PBE run on elemental iron (Fm-3m, cubic), (111) facet, 7.9 Å film (remark: doubtful: it includes the strain energy of another functional's geometry) finished: surface energy = 2.82 J/m² [experiment: Fe (Im-3m): mean surface energy = 2.1 J/m² (generally measured just below the melting point)]
PET-OMat-S (machine-learned potential) run on face-centered cubic cobalt metal, (110) facet, 5.0 Å film finished: surface energy = 2.47 J/m² [experiment: Co (Fm-3m): mean surface energy = 2.282 J/m² (high temperature, near melting point)]
PBEsol run on WC-type niobium(III) nitride (P-6m2, hexagonal), (11-20) facet, 7.3 Å film finished: surface energy = 3.21 J/m²
rSCAN run on zinc-blende GaP (F-43m), (110) surface, 3.9 Å film (remark: doubtful: it includes the strain energy of another functional's geometry) finished: surface energy = 0.71 J/m² [experiment: surface energy = 1.9 J/m² (zinc-blende, (110) face)]
PBEsol run on Ag2PdSn (Pmmn), (100) surface, 9.4 Å film finished: surface energy = 0.94 J/m²
PBEsol run on SrAl2Si2 (P-3m1), (11-20) surface, 10.4 Å film finished: surface energy = 0.89 J/m²
r2SCAN run on Al5W (P6322, hexagonal), (10-10) facet, 4.2 Å film (remark: doubtful: it includes the strain energy of another functional's geometry) finished: surface energy = 2.12 J/m²
LDA run on chalcopyrite CuGaSe2 (I-42d), (110) surface, 5.9 Å film (remark: doubtful: it includes the strain energy of another functional's geometry) finished: surface energy = 0.55 J/m²
PET-OMat-S (machine-learned potential) run on cobalt distannide (I4/mcm, tetragonal), (101) facet, 8.2 Å film finished: surface energy = 0.71 J/m²
PBEsol run on PbSiC2 (R3m, rhombohedral), (11-20) facet, 8.5 Å film finished: surface energy = 1.36 J/m²
PBE+D3 run on AlInO3 (R3c, rhombohedral), (11-20) facet, 7.8 Å film (remark: doubtful: it includes the strain energy of another functional's geometry) finished: surface energy = 1.49 J/m²
PET-MAD-S 1.6+D3(BJ) (machine-learned potential) run on GaB2N2As (Cm, monoclinic), (010) facet, 4.5 Å film finished: surface energy = 0.79 J/m²
PBEsol run on yttrium monoaluminate (R-3c, rhombohedral), (11-20) facet, 10.5 Å film finished: surface energy = 1.43 J/m²
PW91 run on CuNi2Ir (Pmmm, orthorhombic), (110) facet, 4.2 Å film finished: surface energy = 2.28 J/m²
PET-MAD-S 1.6 (machine-learned potential) run on δ-tungsten mononitride, (11-20) facet, 8.5 Å film finished: surface energy = 1.88 J/m²
r²SCAN+rVV10 run on Ru2LaP2 (I4/mmm, tetragonal), (101) facet, 11.3 Å film (remark: doubtful: it includes the strain energy of another functional's geometry) finished: surface energy = 1.83 J/m²
PBEsol run on Ru2VTa (P4/mmm, tetragonal), (110) facet, 4.1 Å film finished: surface energy = 2.83 J/m²
PET-OMat-S (machine-learned potential) run on SnMn3 (P63/mmc, hexagonal), (0001) facet, 8.5 Å film finished: surface energy = 1.38 J/m²
PBE run on CaCd2As2 (P-3m1), (11-20) surface, 8.9 Å film finished: surface energy = 0.59 J/m²
PBEsol run on ThRu2Ge2 (I4/mmm), (100) surface, 8.5 Å film finished: surface energy = 2.04 J/m²
PBEsol run on ThAg2 (P6/mmm), (11-20) surface, 4.8 Å film finished: surface energy = 1.38 J/m²
PBEsol run on AlGaN2 (P3m1, trigonal), (11-20) facet, 9.4 Å film finished: surface energy = 2.12 J/m²
PBE run on GaInBAs3 (P3m1, trigonal), (11-20) facet, 7.9 Å film finished: surface energy = 0.21 J/m²
r2SCAN run on elemental rhodium (Fm-3m, cubic), (111) facet, 6.6 Å film finished: surface energy = 2.22 J/m²